According to diffusion Monte Carlo on cohesion (with LDA's fixed nodes, against r2SCAN), rhombohedral LaO$_{3}$Sc (R3c) has a DMC correction to the cohesive energy of 0.01 eV/atom. At the DFT-PBE level, tetragonal Ni$_{2}$Sc$_{2}$SnTe (P$\bar{4}$m2) shows a volumetric mass density of 6.53 g/cm³, a decomposition energy (negative if stable) of -39 meV atom⁻¹ and a cohesive energy (E$_{coh}$) of 4.69 eV/atom. According to PBEsol+DMFT at 600 K, paramagnetic, Li2TcI6 (P-31m) (double counting: following, kelvin: 600) has a largest persistent on-site moment along one axis in the paramagnetic DMFT solution of 2.8 μ_B and a largest instantaneous local magnetic moment along one axis from DMFT of 3.08 μ_B. According to r2SCAN+rVV10, monoclinic O$_{2}$PbRbTl (P2$_{1}$/c) has an elastic shear modulus of 16 GPa and an elastic modulus of 42 GPa. At the r2SCAN+U+rVV10 level, rhombohedral Cl$_{6}$MoRu (R32) shows an average volume per atom of 23.3 Å³ per atom. At the DFT-r2SCAN level, NaCuC2 (P4/mmm) shows a net magnetic moment μ of 0.00 μ_B/atom. At the DFT-r2SCAN level, orthorhombic CuO$_{4}$Tm$_{2}$ (Cmce) (remark: 4f moments left out) shows a net magnetic moment μ of 0.00 μ_B/atom. At the DFT-HSE06 level, orthorhombic K$_{2}$PdSe$_{2}$ (Immm) shows an E$_{form}$ of -1.04 eV/atom.